r²SCAN+rVV10 with HSE06 band edges predicts that P on S's site in 2H-WS2 [P63/mmc] (in the growth that favours it most) has a formation energy at the VBM for charge state 0 of 1.26 eV and a formation energy at the VBM for charge state -1 of 1.36 eV.
r²SCAN+rVV10 predicts that the (100) face of CuSb2F12 (copper(II) hexafluoroantimonate) [P-1] (F-terminated, with F beneath) has a directionally averaged tensile surface stress of 0.2 N/m.
r²SCAN+rVV10 gives a configurationally random alloy of Cr0.75Bi1.25S3 [P1] (remark: The cell didn't keep the structure that is given, since its atoms moved up to 1.3 Å from their sites, so its values are those of a distorted form) an atomic volume of 23.1 Å³/atom.
r2SCAN meta-GGA gives the (101) face of CaMgPb [Pnma] (Pb-terminated, with Ca beneath) a directionally averaged tensile surface stress of 0.3 N/m.